Simulation summary

PBEsol gives Ta substituting for Ge in FeGe2 in I4/mcm (1 in 16) a substitution energy of 0.06 eV.
PET-OMAD-S (machine-learned potential) predicts that Sc_In in chalcopyrite silver indium sulfide (1 in 8) has a substitution energy of -2.69 eV.